Q: What does DFT (LDA) give for indium sulfide (InS) (space group C2/m) (biaxial ε<sub>∥</sub> = +3%, (010) plane)?
A: The wavenumber of the lowest-lying optical phonon at the Brillouin zone centre (negative if imaginary) is 58.50 cm-1.

Task: estimate the optB88-vdW result for RuAl2 (space group I4/mmm).
Answer: wavenumber of the lowest-lying optical phonon at the Brillouin zone centre (negative if imaginary) 240.9 cm-1

Q: What does DFT (PBE) give for mercury zinc telluride (Hg<sub>2</sub>ZnTe<sub>3</sub>) (space group C2)?
A: The wavenumber of the lowest-lying optical phonon at the Brillouin zone centre (negative if imaginary) is 23.14 cm-1.

Q: What does optB88-vdW give for Sn3SSe5 (space group P3m1)?
A: The wavenumber of the lowest-lying optical phonon at the Brillouin zone centre (negative if imaginary) is 20.86 cm-1.